Simulation summary

| Crystal | Case | Method | Remark | Stable charge with the Fermi level at the VBM of ZnO [e] | Stable charge with the Fermi level at the CBM of ZnO [e] |
|---|---|---|---|---|---|
| an O vacancy near the interface of amorphous Al2O3 on ZnO(11-20) | 3.8 Å into the ZnO from interface 1, at a site bonded to 4 Zn | HISS | one site in one model; shallow levels aren't counted | 2 | 0.00 |